Simulation summary

trigonal Ti₂NbAlC₂ (No. 156)
functional: WC
remark: doubtful: it includes the strain energy of another functional's geometry
E_form: -0.79 eV/atom

trigonal Al₃P₂Sb (No. 156), -2.4% uniaxial strain along [11-20], other dimensions held
functional: r2SCAN0
calculated band gap Eg: 1.36 eV